r2SCAN+rVV10 with HSE06 band edges gives the I-42d CuBS2(101)/Fm-3m SrO(100) heterointerface a valence offset (film less substrate) of 1.17 eV and a conduction offset (film less substrate) of -0.865 eV. r2SCAN+rVV10 with HSE06 band edges gives the P4/nmm PbBrF(001)/Pm-3m SrTiO3(100) heterointerface a valence offset (film less substrate) of -0.446 eV and a conduction offset (film less substrate) of -0.520 eV.